First-principles data

Q: What does PET-OMAD-S (machine-learned potential) give for Zr₄N (Pm3̄m)?
A: The shear modulus (Hill average) is 50.10 GPa, the Young's modulus (Hill average) is 133.3 GPa, the elastic constant C11 is 176.7 GPa, the elastic constant C12 is 107.6 GPa, the elastic constant C44 is 64.30 GPa and the Poisson's ratio (Hill average) is 0.330.

Q: What does HSE06 give for Cu₂CdSiSTe₂Se (Cm) (+1.2% shear strain between [100] and [010])?
A: The calculated smallest direct gap is 1.271 eV, the energy relative to the unstrained cell is 0.180 meV/atom and the shear stress is 0.193 GPa.

Task: estimate the MACE-MPA-0 (machine-learned potential) result for corundum divanadium trioxide (R3̄c) (-2% biaxial strain in the (10-10) plane).
Answer: lowest optical phonon at the zone centre (negative if imaginary) 166.1 cm⁻¹

Task: estimate the rev-vdW-DF2 result for InAl₃AsP₃ (Amm2) (remark: without LO-TO splitting).
Answer: highest zone-center phonon 409 cm⁻¹

Task: estimate the r2SCAN+SOC result for Rb₂GeF₄Br₂ (I4/mmm).
Answer: formation energy -2.44 eV per atom

Task: estimate the MACE-MPA-0 (machine-learned potential) result for Sr₂CaSe₃ (P3̄m1).
Answer: elastic constant C44 34.23 GPa, Poisson's ratio (Hill average) 0.231, longitudinal speed of sound in a polycrystal 4.461 km/s, transverse speed of sound in a polycrystal 2.640 km/s and elastic Debye temperature 281.2 K

Task: estimate the r2SCAN result for Cu₂HgSnSe₂Te₂ (C2).
Answer: formation energy -0.25 eV per atom

Q: What does r2SCAN give for SnGe₆Si (I4̄) (+1% biaxial strain in the (001) plane)?
A: The volume is 24.1 Å³ per atom.